B-V<sub>2</sub>O<sub>5</sub> in C2/c, No. 15; r²SCANh; computed band gap: 2.5 eV; vs measured: V2O5 (Pmmn): band gap 2.4 eV